Computed values

When CoLuC2 (space group Amm2, #38) (r2SCAN structure, axes a < b < c) is calculated with DFT-HSE06, the vF (Fermi-surface average) is 3.52 ×10⁵ m/s.
We ran rev-vdW-DF2 on Ir(CH2CHCH2)(CO) adsorbed on the Ir(211) surface and found that its minimum Ir(ads)-Ir(surf) bond distance is 2.67 Å, its shortest interfacial C–Ir bond, adsorbate C to surface Ir is 2.10 Å, its C–C bond length in the adsorbate is 1.48 Å, its longest intra-adsorbate Ir-C bond length is 2.14 Å and its C–O bond length in the adsorbate is 1.16 Å.
We ran PBEsol on rescaled r2SCAN geometries on C_i in palladium (Pd) (space group Fm-3m, #225) (most stable site, C next to 6 Pd, C taken from diamond) (remark: the same calculation in r2SCAN missed its lab check on heats of solution; run without spin, though r2SCAN would give the crystal moments) and found that its solution energy E_sol excluding zero-point energy is 0.36 eV.
When an N atom (in C12H30HfN3; bonded to 2 C and Hf) of the adsorbed product of the step O-H* + Hf(NEt2)4 → O-Hf(NEt2)3* + HNEt2 on hydroxylated monoclinic HfO2(-111) surface (2.3 terminal OH/nm², 2.3 bridging OH/nm²) (coverage 0.76 per nm²) is calculated with HSE06 ΔSCF on r2SCAN+rVV10 geometries (remark: its lab check passed, but had no case like this; the product may have lower forms), the N 1s core-electron binding energy (CEBE) from the adsorbate-free substrate's vacuum level on a scale anchored to one measured line is 402.44 eV.